TiCr (P6$_{3}$/mmc) | DFT-r2SCAN | unscreened plasma energy of free electrons: 0.99 eV | lowest plasmon: 10.67 eV | sunlight absorbed by an opaque piece: 41 % | daylight through a 10 nm film: 16 % | mean interband ε2 from 800 to 2500 nm: 53
Cs2RuF8 (C2/m) | r²SCAN shifted to the HSE06 gap | onset of direct absorption at 1 per μm: 3.42 eV | calculated onset above band gap: 0.00 eV | onset of direct absorption at 10 per μm: 4.63 eV | direct absorption at 589 nm: 0.00 per μm | efficiency of an ideal solar cell 0.5 μm thick by direct absorption: 0.7 %
YZn$_{11}$Ga (C2/m) | DFT-r2SCAN | mean Bader basin volume (Y): 16.3 Å³ | mean Bader basin volume (Zn): 15.1 Å³ | mean Bader basin volume (Ga): 16.6 Å³
SbN2Te2 (C2/m) | r²SCAN+rVV10 | absorption of a small sphere in water (400 to 700 nm): 6.5 μm²/μm³ | absorption of a small sphere in water (700 to 1350 nm): 4.3 μm²/μm³
Hf$_{2}$V$_{3}$Co (R$\bar{3}$m) | DFT-r2SCAN | volume: 15.4 Å³/atom
Ba$_{3}$Pd$_{3}$Zn (Cmcm) | DFT-r2SCAN | nearest neighbours (Pd–Zn): 2.64 Å | nearest neighbours (Pd–Pd): 2.82 Å | nearest neighbours (Ba–Pd): 3.16 Å
NbMn$_{4}$Pt (F$\bar{4}$3m) | DFT-r2SCAN | quadrupole coupling size (Mn): 17.2 MHz | highest NQR line (Mn): 4.74 MHz
CaTi$_{4}$Te$_{8}$ (R$\bar{3}$m) | r²SCAN+rVV10 | mean Bader basin volume (Ca): 14.3 Å³ | mean Bader basin volume (Ti): 11.3 Å³ | mean Bader basin volume (Te): 40.6 Å³
LaCo2PN (Cmcm) | DFT-r2SCAN | resistivity times mean free path along worst axis: 33.5 ×10⁻¹⁶ Ω m²
BaYFe$_{4}$O$_{7}$ (P2$_{1}$) | r²SCAN+U | net magnetic moment: 0.08 μB/atom
Cs$_{3}$Sc$_{2}$PaSe$_{6}$ (C2/m) | r²SCAN+rVV10 | calculated band gap: 0.00 eV
BaMg3Pd2 (Cmcm) | DFT-r2SCAN | states at the Fermi level per eV per atom of its element (Ba 5d): 1.39 | states at the Fermi level per eV per atom of its element (Pd 4d): 0.13